First-principles data

DFT (LDA) run on Zr2TiMnS6 (space group R3), Cd substituting for Mn, 1 in 4 finished: D(E) averaged from about 0.4 eV below to about 0.4 eV above E_F = 0.498 states/eV per atom, spin polarisation near the Fermi level = -16.75 %, net spin magnetic moment per cell = 10.98 μB, max. atomic spin moment m_s = 4.023 μB
HISS run on Ir1 La2 Mg4 Rh1 (space group Amm2), calcium substituting for magnesium (Ca(Mg)) (next to 2 Ir, 5 La, 4 Mg and 1 Rh), site fraction 1/12 finished: D(E) averaged from about 0.4 eV below to about 0.4 eV above E_F = 0.500 states/eV per atom
DFT-PBEsol run on Ca2 Cu1 Ge2 (space group C2/m), hafnium substituting for calcium (Hf(Ca)) (11-fold site), site fraction 1/12 finished: D(E) averaged from about 0.4 eV below to about 0.4 eV above E_F = 0.308 states/eV per atom
DFT-PBEsol run on Al3 Co4 Sc1 (space group P4/mmm) finished: D(E) averaged from about 0.4 eV below to about 0.4 eV above E_F = 0.453 states/eV per atom
hybrid DFT (HSE06) run on Ga4 Pd3 Pt1 (space group R3), indium substituting for gallium (In(Ga)) (next to 6 Ga, 6 Pd and 1 Pt), site fraction 1/16 finished: D(E) averaged from about 0.4 eV below to about 0.4 eV above E_F = 0.218 states/eV per atom
DFT (r2SCAN) run on phi-AgIn2, sodium substituting for silver (Na(Ag)), with 12.5% sodium finished: D(E) averaged from about 0.4 eV below to about 0.4 eV above E_F = 0.369 states/eV per atom
hybrid DFT (HSE06) run on Ge3 Ir2 Ti3 (space group P-62m), aluminum substituting for germanium (Al(Ge)), site fraction 1/9 finished: D(E) averaged from about 0.4 eV below to about 0.4 eV above E_F = 0.457 states/eV per atom
DFT-PBEsol run on Co7 Ru1 Si8 (space group R3), neutral cobalt vacancy (V(Co)) (site 2 of 3), 32-atom simulation cell finished: D(E) averaged from about 0.4 eV below to about 0.4 eV above E_F = 0.474 states/eV per atom
r2SCAN+SOC run on AlB2-type VB2 (space group P6/mmm) finished: D(E) averaged from about 0.4 eV below to about 0.4 eV above E_F = 0.371 states/eV per atom
DFT-PBEsol run on B1 S2 Se3 Y6 (space group C2/m) finished: D(E) averaged from about 0.4 eV below to about 0.4 eV above E_F = 0.340 states/eV per atom, polycrystalline shear modulus in the Voigt-Reuss-Hill approximation = 55.79 GPa, Young's modulus E in the Hill approximation = 138.2 GPa, Poisson's ratio (Voigt–Reuss–Hill average) = 0.239, polycrystalline longitudinal elastic wave velocity v_l = 5.474 km s⁻¹, v_t (polycrystal) = 3.206 km s⁻¹
DFT (LDA) run on NaBi2 (space group Fd-3m) (remark: doubtful) finished: D(E) averaged from about 0.4 eV below to about 0.4 eV above E_F = 0.279 states/eV per atom
DFT (r2SCAN) run on ordered Ag3In0.25Al0.75 (space group P4/mmm), neutral silver vacancy (V(Ag)) (site 2 of 5), 32-atom simulation cell (remark: doubtful) finished: D(E) averaged from about 0.4 eV below to about 0.4 eV above E_F = 0.318 states/eV per atom
r2SCAN+SOC run on Ag1 Au1 In2 Ni1 (space group P3m1), neutral silver-on-indium antisite defect (Ag(In)) (next to 3 Ag, 3 Au, 3 In and 2 Ni), 30-atom simulation cell finished: D(E) averaged from about 0.4 eV below to about 0.4 eV above E_F = 0.473 states/eV per atom
r2SCAN+D3(BJ) run on Ge6 Ir7 Ti4 (space group Im-3m), neutral germanium-on-titanium antisite defect (Ge(Ti)), 34-atom simulation cell (remark: doubtful: the average over energy may be far from the value at the Fermi level itself, and can even change the other way) finished: D(E) averaged from about 0.4 eV below to about 0.4 eV above E_F = 0.469 states/eV per atom
HLE17 run on Mo1 N1 Ta1 (space group P4/nmm) finished: D(E) averaged from about 0.4 eV below to about 0.4 eV above E_F = 0.329 states/eV per atom
hybrid DFT (HSE06) run on B2 Co1 N2 Ni1 Y2 (space group P-4m2), manganese substituting for cobalt (Mn(Co)), site fraction 1/4 finished: D(E) averaged from about 0.4 eV below to about 0.4 eV above E_F = 0.176 states/eV per atom
hybrid DFT (HSE06) run on ordered MoAs0.5P0.5 (space group P-6m2), tungsten substituting for molybdenum (W(Mo)), site fraction 1/18 finished: D(E) averaged from about 0.4 eV below to about 0.4 eV above E_F = 0.348 states/eV per atom
DFT (r2SCAN) run on Al3 Ta2 Zn3 (space group Pmmm), indium substituting for zinc (In(Zn)) (next to 4 Al, 4 Ta and 4 Zn), site fraction 1/12 finished: D(E) averaged from about 0.4 eV below to about 0.4 eV above E_F = 0.325 states/eV per atom
SG4 run on La3Y2Se6 (space group C2/m) finished: D(E) averaged from about 0.4 eV below to about 0.4 eV above E_F = 0.346 states/eV per atom
DFT (LDA) run on Al1 O4 Pt1 (space group I41md), neutral platinum-on-aluminum antisite defect (Pt(Al)), 24-atom simulation cell (remark: doubtful: the average over energy may be far from the value at the Fermi level itself, and can even change the other way) finished: D(E) averaged from about 0.4 eV below to about 0.4 eV above E_F = 0.411 states/eV per atom
HSE12s run on A15 Nb3Pt, ruthenium substituting for platinum (Ru(Pt)), with 25% ruthenium finished: D(E) averaged from about 0.4 eV below to about 0.4 eV above E_F = 0.759 states/eV per atom
DFT-PBEsol run on C4 Hf1 Ta2 W1 (space group R3m), zirconium substituting for tantalum (Zr(Ta)) (site 3 of 4), with 25% zirconium finished: D(E) averaged from about 0.4 eV below to about 0.4 eV above E_F = 0.300 states/eV per atom
DFT-PBEsol run on Mo3 Zn1 (space group Pm-3n), neutral molybdenum vacancy (V(Mo)), 32-atom simulation cell finished: D(E) averaged from about 0.4 eV below to about 0.4 eV above E_F = 0.728 states/eV per atom
hybrid DFT (HSE06) run on Ag14 Ga1 Ge1 (space group Amm2), neutral nitrogen interstitial (N(i)), 32-atom simulation cell finished: D(E) averaged from about 0.4 eV below to about 0.4 eV above E_F = 0.230 states/eV per atom